| Formula | Symmetry | Case | lab value | Theory | Result |
|---|---|---|---|---|---|
| TeSe5 | P1 | antimony replacing selenium (site 1 of 5), 10% Sb-doped | - | GGA-PBEsol | lattice parameter a 4.055 Å; b-axis lattice constant 6.619 Å; lattice parameter c 6.635 Å; mean distance between the dopant and its 2 nearest neighbours 2.726 Å; relative change in volume per atom 0.475 % |
| iridium monosilicide (IrSi) | P213 | - | IrSi (Pnma): density = 13.065 g/cm³ (X-ray) | GGA-PBEsol | lattice parameter a 4.729 Å; ρ 13.84 g/cm³; average distance from each atom to its closest neighbor 2.468 Å; smallest interatomic separation 2.468 Å |